Calculated properties

Crystal; Symmetry; System; Functional; Remark; Result
hexagonal BeAl; P-6m2; -; SevenNet-0 (machine-learned potential); -; mean atomic volume 12.7 Å³ per atom
Ga2Al2Sb3P; P3m1; -; PBE+D3(BJ); doubtful: the gap is so narrow that the bands may be crossed or inverted; calculated E_g^dir 0.017 eV
triclinic In2Al2As2SbP; P1; 67% unlike-species pairs, P1 ordering; MACE-MPA-0 (machine-learned potential); -; "isotropic shear modulus μ (Hill approximation) 26.51 GPa; Young's modulus (Voigt–Reuss–Hill average) 69.39 GPa; highest Γ-point phonon frequency of the simulation cell 384.5 cm-1; E − E(Pm ordering) -5.793 meV/atom; VRH Poisson's ratio 0.309; empirically estimated Vickers hardness 4.002 GPa"
rhombohedral CdHgZn3S5; R3m; -2.25% equibiaxial strain in (11-20); PBEsol; -; electron effective mass 0.12 m_e